DFT results

crystal, space group, case, functional, volume [Å³ per atom]
Au2MgF12, P-4m2, -, PET-MAD-S 1.6+D3(BJ) (machine-learned potential), 15.0
Zn4HgCd3Se8, R3m, -, DFT (PBEsol), 25.3
Ga2LaSb, P4/mmm, -, TM, 23.3
zirconium monogermanide, Pnma, -, PET-OMAD-S (machine-learned potential), 18.3
RhHfLiGe, F-43m, -, DFT (PBEsol), 14.6
Al3Cu2, P-3m1, uniaxially strained by +2.4% along [1-100], PET-OMAD-S (machine-learned potential), 14.6
CoCr3, Pm-3n, uniaxially strained by -1.6% along [001], MEAM (force field), 12.1
ordered Rb0.5K0.5C, Pmm2, -, DFT (r2SCAN), 26.4